Computed values

## ceria (CeO2), (001)-plane biaxial strain: -1%
DD-r²SCANH results
theoretical energy gap: 3.3 eV
observed: unstrained CeO2 (cubic, Fm-3m): band gap = 3.2 eV

## Al3 Pd2 Y1 (space group P6/mmm)
HSE06 hybrid DFT results
remark: doubtful: it includes the strain energy of another functional's geometry
formation energy per atom: -1.0 eV/atom